Simulation summary

formula	space group	system	method	result
CMoNZr	P4/mmm, No. 123	-	PET-OMAD-S (machine-learned potential)	bulk modulus 254 GPa
Nb3MoCrN5	P3m1	at 6 GPa	r²SCAN	density of states within about 0.2 eV of the Fermi level 0.419 states/eV per atom